Simulation summary

r²SCAN shifted to the HSE06 gap predicts that CaAl2GeO6 (R-3) has an ordinary index no at 589 nm (E ⊥ c) of 1.71 and an index of refraction along c at a wavelength of 589 nm of 1.70.
r²SCAN shifted to the HSE06 gap gives monoclinic Tl2Hg3F8 (C2/m, monoclinic) an index of refraction along c at a wavelength of 589 nm of 1.82, a n (E ∥ b, λ = 589 nm) of 1.83 and a refractive index n at 589 nm for polarisation normal to (100) of 1.85.
r²SCAN shifted to the HSE06 gap gives orthorhombic Ca7TiN6 (Ibam, orthorhombic) an index of refraction along a at a wavelength of 589 nm of 2.56, a n (E ∥ b, λ = 589 nm) of 2.54 and an index of refraction along c at a wavelength of 589 nm of 2.48.
r²SCAN shifted to the HSE06 gap gives La2Ag2As3 (C2/m) a refractive index n at 589 nm for polarisation normal to (100) of 3.58, a n (E ∥ b, λ = 589 nm) of 4.33 and an index of refraction along c at a wavelength of 589 nm of 4.63.
r²SCAN shifted to the HSE06 gap predicts that monoclinic K3CeNp2O9 (Cm, monoclinic) has a real part of the refractive index at 589 nm with the electric field 27° off the a axis of 2.09, a n at 589 nm along the indicatrix axis 27° from the crystallographic c axis of 2.14 and a n (E ∥ b, λ = 589 nm) of 2.14.
r²SCAN shifted to the HSE06 gap + SOC predicts that BiS2 (C2/m) has an index of refraction at 589 nm for light polarized perpendicular to the ab-plane of 3.95, a n (E ∥ b, λ = 589 nm) of 4.47 and an index of refraction along a at a wavelength of 589 nm of 5.17.
r²SCAN shifted to the HSE06 gap predicts that tetragonal RaPtCm2O5 (P4/mbm, tetragonal) has an ordinary index no at 589 nm (E ⊥ c) of 2.35 and an index of refraction along c at a wavelength of 589 nm of 2.40.
r²SCAN+rVV10 shifted to the HSE06 gap gives C12H22CdCl2N4S2 (P-1) a n at 589 nm along the indicatrix axis 5° from the crystallographic c axis of 1.65, a real part of the refractive index at 589 nm with the electric field 32° off the b axis of 1.67 and a real part of the refractive index at 589 nm with the electric field 28° off the a axis of 1.92.